crystal, case, theory, remark, result
Ti_ad on Si-terminated C54-TiSi2(111), "top atoms shifted to the lowest form found in the cut's own cell, with a the shortest axis and c the longest", r2SCAN + transition-state theory with r2SCAN vibrations, this method missed its lab check on pure metals' adatoms; a lower path may exist; the path runs obliquely to this direction, "log10 of the defect diffusion coefficient in cm²/s at 300 °C perpendicular to [-110] -15.7; lg(δD) for surface mass transport, δD in cm³/s, T = 100 °C, across [-110], stoichiometric crystal -41.8; lg(δD) for surface mass transport, δD in cm³/s, T = 300 °C, across [-110], stoichiometric crystal -30.9; lg(δD) for surface mass transport, δD in cm³/s, T = 400 °C, across [-110], stoichiometric crystal -27.8"
Co/Si-terminated CoSi(100): SiClOC(CH3)(CHC(CH3)(O))* -> acac* + SiCl*, acac: acetylacetonate, RPBE//rev-vdW-DF2, the saddle has no imaginary mode on a rigid slab, "ETS − EIS, with the adsorbed reactant as initial state 0.40 eV"